Calculated properties

According to PBEsol, (Bi + F)-doped rutile TiO2 (8-f.u. cell, 1 Ti replaced with Bi, 1 O replaced with F) (lowest arrangement found, stress-free, space group Cm, the ideal rutile cell's axes a ≤ b, single domain at 0 K and fixed strain) (remark: the same calculation in r2SCAN+rVV10 missed its lab check; undoped rutile TiO2 comes out much too soft) has a mean static permittivity of 48.0, a static permittivity along a of 42.0, a static permittivity along b of 42.0 and a static permittivity along c of 60.0.

At the B2GP-PLYP-D3(BJ)//ωB97X-D3(BJ) level, the gas-phase dissociative electron attachment e⁻ + Ir(EtCp)2 → Ir(EtCp) + EtCp⁻ (remark: not checked against measurements) shows a thermochemical threshold energy at 0 K of 3.21 eV.

At the HSE06 + Boltzmann transport with a constant relaxation time level, LiSr2Ge3 (space group Fddd) (r2SCAN structure, axes a < b < c) (remark: the same calculation in r2SCAN missed its lab check on Hall coefficients for a constant mean free path; its Fermi surface is small, so slight doping could change this greatly; so anisotropic that a polycrystal's value can lie far from the mean) shows an ordinary weak-field Hall coefficient at 295 K (negative if electron-like) (field along a) of 100 ×10⁻¹⁰ m³/C, an ordinary weak-field Hall coefficient at 295 K (negative if electron-like) (field along b) of 70.6 ×10⁻¹⁰ m³/C, an ordinary weak-field Hall coefficient at 295 K (negative if electron-like) (field along c) of -137 ×10⁻¹⁰ m³/C and an ordinary weak-field Hall coefficient at 295 K (negative if electron-like) (averaged over directions) of 11.1 ×10⁻¹⁰ m³/C.

At the r2SCAN+rVV10 level, EtOH adsorbed on amorphous SiO2 with 2.1 OSiMe3 and 2.1 OH per nm² (coverage 0.69 per nm², intact) (remark: distant slab atoms move, so it may depend on the cell's size; one small patch, and a learned potential made the glass; the surface is metastable, as it has a lower form) shows a shortest hydrogen bond (O-H···O, from the surface's H to the acceptor) of 1.63 Å, a largest change in O-H bond length on adsorption of 0.013 Å and a largest change in C-O bond length on adsorption of 0.010 Å.

At the rev-vdW-DF2 level, WO2I2* → WOI2* + O* on W(110) (remark: this method missed its lab check) shows an activation barrier from the adsorbed reactant of 0.65 eV and an energy of the transition state relative to the gas-phase reactant of -4.77 eV.

At the r2SCAN on r2SCAN+rVV10 geometries level, a surface O atom (bonded to H and 2 Al; donating an H bond to O; 2.5 Å below the adsorbate-free surface's top heavy atom) beside intact adsorbed BCl3 on am-Al2O3 with a surface OH concentration of 7.2 per nm² (coverage 0.90 per nm²) (remark: one small patch, and a learned potential made the glass; the surface is metastable, as it has a lower form; a bond of the surface opens) shows a Bader charge of O (ground state) of -1.57 e and a Bader charge of O (with the core hole, counting its charge) of -0.93 e.

According to r2SCAN, copper at the coincidence interface of rhodium (111) with silicon-terminated 3C-SiC(111) (one solute atom per 0.75 nm², matched at 4:3 surface cells, rotated by 30°, SiC strained by 0.7% and 0.7%) (remark: not checked against measurements; an idealized interface, with no sites tried inside the SiC; the conductor would break within itself first) has a free-surface segregation energy from a substitutional site in bulk Rh (negative if bound) (solute on the Rh fracture surface) of -0.38 eV.

At the HSE06 on r2SCAN geometries level, an In atom (neighbours O at 2.08, 2.10, 2.14, 2.20, 2.46 and 2.61 Å; nearest metal Ga at 3.03 Å; 4.34 Å from the defect) at an O vacancy (charge +1; the missing O was bonded to 2 In and 1 Zn; nearest metals Zn at 1.9 Å, In at 2.3 Å, In at 2.5 Å, Ga at 3.1 Å and Ga at 3.8 Å) in low-density amorphous InGaZnO4 (5.24 g/cm³) (remark: a learned potential made the glass; this form is never the stable one in HSE06) shows a net s spin on the atom (in its PAW sphere) of 0.006 electrons, a net p spin on the atom (in its PAW sphere) of 0.003 electrons and a net d spin on the atom (in its PAW sphere) of 0.000 electrons.

At the harmonic transition-state theory on RPBE//rev-vdW-DF2 level, the reaction MoH2Cp2* + O* → MoH2(Cp)* + cyclo[CH(O)CHCHCHCH]* on Mo(321) (remark: only an estimate, as no saddle converged) shows a log10 of the forward rate constant in s⁻¹ (200 °C, per site at unit coverages) of -14.3, a log10 of the forward rate constant in s⁻¹ (300 °C, per site at unit coverages) of -9.5, a log10 of the forward rate constant in s⁻¹ (400 °C, per site at unit coverages) of -6.2 and a log10 of the backward rate constant in s⁻¹ (300 °C, per site at unit coverages) of -3.4.

According to r2SCAN, the (111) intrinsic stacking fault in cubic ruthenium (Ru) (space group #225) (under 3% compressive strain along the plane's normal, counting the work against that constant stress) (remark: rough) has an expansion normal to the fault of -0.09 Å.

According to r2SCAN, a Ga atom (with a share of the trapped electrons; neighbours O at 1.85, 1.88 and 1.93 Å; nearest metal In at 2.56 Å; 4.25 Å from the defect) at interstitial H (charge -1; as a hydroxyl; nearest metals In at 2.7 Å, In at 2.7 Å, In at 2.7 Å, Ga at 2.8 Å and In at 3.2 Å) in In-Ga-O in the amorphous phase (In:Ga at. ratio 3:1) (remark: not checked against measurements; a learned potential made the glass; metals trap two of the electrons, and in HSE06 such forms are almost never as stable as charge +1; includes a lasting rearrangement of the glass; without the cell's charged background, about 0.2 eV higher per unit of positive charge; with the core hole its sign may differ) has an initial-state Ga 1s binding-energy shift (relative to its element's mean in the defect-free film) of 0.29 eV and an initial-state Ga 1s binding-energy shift (relative to the same atom without the defect) of -0.10 eV.

According to RPBE, Cl substituting for Sc at the Σ11 (113)[1-10] symmetric tilt grain boundary in L12 Al3Sc (0.9 solute atoms per nm²) (remark: not checked against measurements) has a segregation energy from the same sort of site in bulk Al3Sc (negative if bound) (most stable site) of -1.42 eV.